First-principles data

r²SCAN predicts that RbNa2H3 [Immm] (on the lattice of CsNa2H3) (remark: without LO-TO splitting) has a top zone-centre optical mode of 925 1/cm.

HSE06 predicts that Ca1 Mn2 O5 [No. 59] has a magnetic moment per atom of 0.0 Bohr magnetons per atom.